Calculated properties

r2SCAN meta-GGA gives Ba2LuVO6 (Fm-3m) a cell volume per atom of 14 Å³ per atom.
DFT-LDA predicts that PbSe2 (I4/mcm) (at 1 GPa) has a cell volume per atom of 25 Å³ per atom.
r2SCAN meta-GGA gives LiAgO (F-43m) a formation energy referenced to the Fm-3m phases of Li2O and Ag2O of 219.4 meV atom⁻¹.
optB88-vdW gives Li2GeSe2Te (Imm2) (remark: doubtful: it includes the strain energy of another functional's geometry) an enthalpy of formation of -0.7 eV per atom.
DD-PBE0 predicts that Rb2Li2CaZnSe4 (C222) has a calculated Eg (direct) of 3.987 eV.
HSE06 hybrid DFT gives Mn2CuMoO6 (R3) (remark: doubtful) a net magnetization of 0.7 μB/atom.
HSE06 hybrid DFT predicts that Ga3Al2AsSb4 (Imm2) (-0.75% uniaxial deformation along [010]) (remark: without LO-TO splitting) has a highest Γ-point phonon frequency of 352 cm⁻¹.
r2SCAN meta-GGA gives CsAgTe (P4/nmm) a cell volume per atom of 36 Å³ per atom.
MACE-MPA-0 (machine-learned potential) gives Cd6STe5 (P-3m1) an enthalpy of formation of -0.3 eV per atom.
r2SCAN+rVV10 predicts that WO2F2 (Cmcm) has a lattice constant a of 5.440 Å, a cell length b of 5.481 Å, a c of 8.343 Å and a density of 6.777 g/cc.
optB88-vdW predicts that La2AgSi3 (P-6m2) has a cell volume per atom of 23 Å³ per atom.
HSE06 hybrid DFT predicts that CsZnP (P63/mmc) has a calculated energy gap of 1.2 eV.